- monoclinic ZnGaInO4 [P2/m], F_i-F_i, cation-ordered cell, M = 0 μB at charge 0, M = 1 μB at charge -1, metastable structure in charge state 0: DD-r2SCAN (remark: a lower electronic state was found; it has rearranged away from the named sites; one charge is never the lowest (negative U); one vibration describes it poorly; from an extrapolated curve; such barriers missed their lab check, and real ones can be far lower) height of the crossing point above the initial-state minimum in the configuration coordinate diagram, electron capture at q = 0 1.49 eV
- CH3OH* → CH2OH* + H* on Cp-precovered Ir(211) (1.6 Cp/nm²), 1.82 nm² surface supercell: harmonic transition-state theory on optB88-vdW//rev-vdW-DF2 (remark: the same calculation in rev-vdW-DF2 missed its lab check on clean surfaces' barriers) log10(k_f/s⁻¹) at 200 °C 8.1, log10(k_f/s⁻¹) at 300 °C 8.9, log10(k_f/s⁻¹) at 400 °C 9.5, base-10 logarithm of the per-site reverse rate constant in s⁻¹ at 300 °C and unit coverages 3.0, log10 of the reactive sticking coefficient at 300 °C, neglecting site blocking by the layer -0.8
- Sb-substituted AlN in the layered hexagonal phase, kept flat, with Sb at 4.17% cation-site occupancy, 0 GPa, Al46Sb2N48 quasirandom supercell, single configuration: r2SCAN+rVV10 (remark: not checked against measurements) a 3.319 Å, cell length c 4.192 Å
- the gas-phase addition MoO2(acac)2 + BH3 → MoH(O)(BH2O)(acac)2, acac: acetylacetonate: ωB97X-D3(BJ) net atomic charge of Mo in the product from Hirshfeld population analysis 0.88 e, net atomic charge of B in the product from Hirshfeld population analysis 0.15 e
- aqueous-phase Si–C scission by HF in the Si(OH)3-CH2Si(OH)3 cluster model of SiC or SiCO, 3 additional explicit H₂O, etchant at 1 mol L⁻¹, associative reaction path: ωB97M-V/SMD//B3LYP-D4 (remark: this method missed its lab check; the change with temperature is unreliable) effective activation Gibbs energy at 80 °C (maximum rise above the lowest preceding minimum, reactants included) 159.4 kJ/mol, log10 of the pseudo-first-order Eyring rate constant per bond in s⁻¹ at 80 °C and 1 mol/L etchant -10.7
- gas-phase reaction Hf(MeCp)2(CH3)2 + cyclo[NHSiH2NHSiH2] → Hf(NHSiH2NHSiH2CH3)(MeCp)2(CH3), second reactant: a molecular model of a silazane ring of two Si; surface modeled: silicon nitride: transition-state theory with Eckart tunneling on ωB97M-V//ωB97X-D3(BJ) (remark: not checked against measurements; a structure keeps a stray imaginary mode) decadic logarithm of the reaction rate constant in cm³ per molecule per second at 100 °C in the high-pressure limit -24.6, decadic logarithm of the reaction rate constant in cm³ per molecule per second at 200 °C in the high-pressure limit -23.1, decadic logarithm of the reaction rate constant in cm³ per molecule per second at 300 °C in the high-pressure limit -22.1, decadic logarithm of the reaction rate constant in cm³ per molecule per second at 400 °C in the high-pressure limit -21.4
- H_i defect in amorphous In-Ga-Zn oxide, cation ratio In:Ga:Zn = 1:1:2, 162-atom supercell, sample 1, E_F at the CBM, referenced to ½H2: r2SCAN meta-GGA (remark: a learned potential made the glass; the activation energy is too high, to judge by measurements) ΔE_f(min) + ΔE_m(long-range) for charge state +1 0.04 eV
- elementary step MoF5(ads) + SiH3(ads) → MoF4(ads) + SiH3F(ads) on Mo/Si-terminated tetragonal MoSi2(110): r2SCAN+rVV10//rev-vdW-DF2 (remark: the same calculation in rev-vdW-DF2 missed its lab check; a lower path, on which other bonds change too, may exist) activation energy relative to the separately adsorbed reactants 0.77 eV
- (0001) face of bare ruthenium, ordered monolayer of the amine C10H6F17N (R-NH2 → RNH2*, R = 1H,1H,2H,2H-perfluorodecyl), molecular coverage 2.27 nm⁻², 1 per periodic cell: rev-vdW-DF2 (remark: this kind of calculation missed its lab check) film thickness from the topmost atom of the uncoated substrate to the topmost atom of the monolayer, ignoring hydrogen 10.2 Å
- P21/c monoclinic ZrO2 with cation-site La (6.25%) and anion-site F (3.12%), 0 GPa, Zr30La2O62F2 quasirandom supercell, single configuration: DFT (PBEsol) (remark: not checked against measurements) ΔE vs. Pca2_1 -33.4 meV per formula unit
- SiH(CH3)3 adsorbed on Mo(110) with an I precoverage of 5.3 nm⁻², 1.12 nm² surface supercell: r2SCAN+rVV10//rev-vdW-DF2 (remark: the same calculation in rev-vdW-DF2 missed its lab check on clean surfaces) adsorption energy (negative values indicate binding) -0.36 eV
- amorphous 2:1:2 indium-gallium-zinc oxide, O atom (bonded to 1 Ga and 2 Zn; 3.16 Å from the defect) at an O vacancy holding one H (charge +1; as H on metal; the missing O was bonded to 2 In and 1 Zn; nearest metals In at 2.0 Å, Zn at 2.1 Å, In at 2.1 Å, Zn at 2.9 Å and Ga at 3.6 Å): r2SCAN meta-GGA (remark: not checked against measurements; a learned potential made the glass; without the cell's charged background, about 0.2 eV higher per unit of positive charge; with the core hole its sign may differ) O 1s binding energy shift in the initial-state approximation, relative to the O mean in the pristine film 0.19 eV, ΔE_B(O 1s, initial state) with respect to the same site in the defect-free cell 0.14 eV
- rock salt AlN with Mg on 25% of the cation sites and W on 8.33% of the cation sites, stress-free, one quasi-random Al32Mg12W4N48 cell: r2SCAN meta-GGA (remark: not checked against measurements) a 4.144 Å
- monoclinic HfO2 [P21/c], Mg on Hf's site next to interstitial H, net spin 1 μB at charge 0 and 0 μB at charge -1: HSE06 hybrid DFT (remark: one charge is never the lowest (negative U); from an extrapolated curve; such barriers missed their lab check, and real ones can be far lower) ΔE_b for e⁻ capture (Marcus), initial charge state 0 2.12 eV
- hexagonal Ti5Si3 [P63/mcm], nitrogen diffusing interstitially, least favorable direction for diffusion, contained in the (001) plane: RPBE + harmonic transition-state theory on rescaled r2SCAN geometries and vibrations (remark: not checked against measurements) log10 diffusivity (m²/s, T = 100 °C) -60.8, log10 diffusivity (m²/s, T = 400 °C) -36.1, log10 diffusivity (m²/s, T = 800 °C) -24.7, Arrhenius activation energy E_a of diffusion at 400 °C 4.10 eV, common logarithm of the diffusion frequency factor D₀ in m²/s at 400 °C -5.4
- cubic WN [Pm-3m], bound He–vacancy pair, with the vacancy on the N site,, nearest neighbors of He: 5 N: r2SCAN meta-GGA shortest helium-nitrogen distance 2.10 Å, He–vacancy distance (vacancy on the nearest ideal N site) 1.94 Å
- germanium at the coincidence-lattice interface of molybdenum (110) with the tantalum-terminated (0001) face of WC-type TaN, 1 solute per 1.05 nm², 15:14 surface unit cell match, twist angle 0.4°, TaN strain 1.4% and -0.7%: r2SCAN meta-GGA (remark: not checked against measurements; an idealized interface, with no sites tried inside the TaN) segregation energy at the most stable site, relative to a substitutional site in bulk Mo (negative = favorable segregation) -0.47 eV
- copper substituting for gallium together with added hydrogen near the amorphous SiO2/amorphous InGaZnO4 interface, in the amorphous InGaZnO4, 2.8 Å away from interface 1: HSE06 hybrid DFT (remark: one site in one model) net spin magnetic moment in charge state +1 2 μB, peak single-atom spin from Hirshfeld population analysis, on Cu, in the +1 charge state 1.04 μB
- aqueous oxidation of the Si-H bond of Si(OSiH3)(SiH3)2-H (a cluster model of silicon's native oxide) by H2O2 with F⁻, +3 explicit H2O, [preassociated etchant] = 1 M, stepwise oxidation: LC-ωPBE-D3(BJ)/SMD//B3LYP-D4 (remark: this method missed its lab check; the change with temperature is unreliable) log₁₀(k_TST/s⁻¹) per bond (80 °C, [preassociated etchant] = 1 M) -6.4
- alpha-Al2O3, Zr_Al-C_O, most favourable atomic arrangement for each defect charge: HSE06 hybrid DFT (remark: the supercell may bias an open shell's anisotropy; not checked against measurements) minimum principal component of the elastic dipole tensor for q = 0 (positive = expansive) 19.7 eV, median of the three elastic dipole tensor eigenvalues for the defect with charge 0 (positive when the crystal tends to expand) 25.4 eV, P_1 in the 0 charge state (elastic dipole principal values ordered P_1 ≥ P_2 ≥ P_3, positive for dilatation of the crystal) 30.2 eV
- C2H2 adsorbed on Si/Ti-terminated C54-TiSi2(131) (axes a < b < c): rev-vdW-DF2 (remark: this method missed its lab check on binding energies) free energy of adsorption with harmonic vibrational contributions at 200 °C and 10 Pa -1.60 eV, free energy of adsorption with harmonic vibrational contributions at 300 °C and 10 Pa -1.34 eV, free energy of adsorption with harmonic vibrational contributions at 400 °C and 10 Pa -1.08 eV
- amorphous oxide of In and Ga in the atomic ratio 3:1, O atom (bonded to 3 In and 1 Ga; 2.91 Å from the defect) at an O vacancy holding one H (charge +1; as H on metal; the missing O was bonded to 2 In and 2 Ga; nearest metals Ga at 1.9 Å, In at 2.3 Å, Ga at 2.4 Å, In at 2.5 Å and Ga at 3.4 Å): HSE06 on r2SCAN geometries (remark: such values missed their lab check; a learned potential made the glass; the structure isn't a minimum in HSE06; includes a lasting rearrangement of the glass; the sign means little, as η is near 1) NQCC C_Q for ¹⁷O -3.01 MHz
- gaseous Co(tBu-dad)2, name: bis(1,4-di-tert-butyl-1,4-diazabutadiene)cobalt: binary-encounter-Bethe (BEB) theory on Hartree-Fock orbitals with an ωB97M-V threshold (remark: not checked against measurements; its ionization threshold is unsure; spin-contaminated) total electron-impact ionization cross section at 50 eV 55.6 Å², total electron-impact ionization cross section at 70 eV 59.9 Å², total electron-impact ionization cross section at 100 eV 59.1 Å², total electron-impact ionization cross section at 200 eV 47.9 Å², total electron-impact ionization cross section at 500 eV 28.6 Å², total electron-impact ionization cross section at 1000 eV 17.5 Å²
- gaseous TiF4(OH2), name: aquatetrafluorotitanium: CCSD(T)//ωB97X-D3(BJ) (remark: not checked against measurements; DFT may falsely share the charge between the ion's pieces) AIE (cation is a loosely bound fragment complex) 11.90 eV
- wurtzite GaN, N_i-P_N, charge 0, spin 1/2, about Cs symmetry, nucleus: N with 4 Ga at 1.91 to 1.96 Å, 3.03 Å from the atom with the most spin, mean of 2 alike: HSE06 hybrid DFT ¹⁴N principal hyperfine coupling constant (smallest in magnitude) 8.26 MHz, intermediate-magnitude principal value of the ¹⁴N hyperfine tensor 8.32 MHz, A(¹⁴N) principal value (largest in magnitude) 11.9 MHz, core-polarization correction to the ¹⁴N Fermi-contact hyperfine coupling -0.94 MHz
- a shorted capacitor of wurtzite AlN (0001) between Al(111) electrodes, 12 cation planes thick, fcc Al strained to fit the film, abrupt single-domain model: PBEsol on r2SCAN+rVV10 geometries (remark: the same calculation in r2SCAN+rVV10 missed its lab check; an electrode reconstructed; includes any change in the interface's bonding) switching-induced shift of the electron injection barrier (P away from minus toward the electrode) -0.10 eV
- Pd_Ni defect 0.7 Å beneath the Si-terminated (111) surface of NiSi2: rev-vdW-DF2 vertical position of Pd above the clean surface's outermost atoms -0.53 Å, off-site displacement of Pd 0.19 Å, shortest Pd–Si distance 2.43 Å, net charge on palladium (Bader partitioning) -1.15 e, maximum host-atom displacement 0.16 Å
- amorphous Ga-Zn oxide (Ga:Zn = 2:1), O atom (bonded to 2 Ga and 1 Zn; 2.89 Å from the defect) at an O vacancy holding two H (charge 0; as two H on metals; the missing O was bonded to 2 Ga and 1 Zn; nearest metals Ga at 1.7 Å, Zn at 1.8 Å, Ga at 2.1 Å, Ga at 3.0 Å and Ga at 3.3 Å): r2SCAN meta-GGA (remark: not checked against measurements; a learned potential made the glass; with the core hole its sign may differ) O 1s binding energy shift in the initial-state approximation, relative to the O mean in the pristine film -0.04 eV, ΔE_B(O 1s, initial state) with respect to the same site in the defect-free cell -0.04 eV
- wurtzite ZnO [P63mc], Sr on Zn's site, neutral: r2SCAN meta-GGA shortest Sr–O distance around Sr (×3) 2.31 Å, stretching force constant between strontium and each of its 3 nearest oxygen atoms 6.8 eV/Å², separation between strontium and its 4th closest neighboring oxygen atom 2.34 Å, spring constant along the line from strontium to the 4th closest oxygen atom 5.7 eV/Å²
- sodium and gallium co-doped ZnO, hexagonal BN-like polymorph with planarity enforced, 8.33% and 8.33% of cation sites respectively, 0 GPa, Zn40Na4Ga4O48 quasirandom supercell, single configuration: r2SCAN+rVV10 O effective coordination number 4.4, mean bond length of oxygen atoms 2.024 Å
- Si at the Σ7 (111) twist grain boundary in fcc Cu, substituting on the most open Cu site, one solute atom per 1.16 nm²: r2SCAN meta-GGA (remark: this method missed its lab check) ΔE_seg (bulk Cu substitutional reference, negative = exothermic segregation) -0.07 eV
- H-capped Ge(110) (H:Ge = 1:1 in the top layer) carrying 26.5 adsorbed O per nm², surface unit cell of 1.36 nm²: HSE06//r2SCAN+rVV10 (remark: a rebuilt layer, which a real surface needn't reach; r2SCAN+rVV10 missed its lab check on level shifts) E_vac(modified) − E_vac(unmodified), each relative to the potential deep in the slab 1.65 eV